## LaRhPdIn$_{2}$ intermetallic (space group P4/nmm)
r²SCAN results
reflectance (450 nm): 47 %
reflectance (550 nm): 55 %
reflectance (633 nm): 56 %
reflectance (650 nm): 57 %

## Rb$_{2}$TcBr$_{4}$F$_{2}$ (space group C2/m)
HSE results
calculated band gap: 2.85 eV

## CaMnCoC2 (space group I-4m2)
r²SCAN results
nearest neighbours (Co–C): 1.94 Å
nearest neighbours (Mn–C): 1.94 Å
nearest neighbours (Ca–C): 2.94 Å

## praseodymium iridium germanide (PrIrGe) (space group Pnma)
r²SCAN results
states at Fermi level with spin-orbit coupling: 0.36 per eV per atom

## KAsClF$_{3}$ (space group P$\bar{1}$)
r2SCAN shifted to the HSE06 gap results
refractive index at long wavelengths: 1.65
electronic permittivity: 2.73
refractive index at 589 nm: 1.68
birefringence at long wavelengths: 0.143
birefringence at 589 nm: 0.161
Abbe number: 34

## calcium neptunium oxide (Ca$_{3}$NpO$_{6}$) (space group R$\bar{3}$)
r2SCAN+U results
mean Bader basin volume (Ca): 12.3 Å³
mean Bader basin volume (Np): 14.1 Å³
mean Bader basin volume (O): 16.6 Å³

## Rb$_{2}$Sc$_{2}$Sb$_{2}$O (space group I4/mmm)
r2SCAN+rVV10 results
energy of formation: -1.54 eV/atom

## Ca3GeO4Cl2 (space group Pnma)
r²SCAN results
calculated band gap: 5.02 eV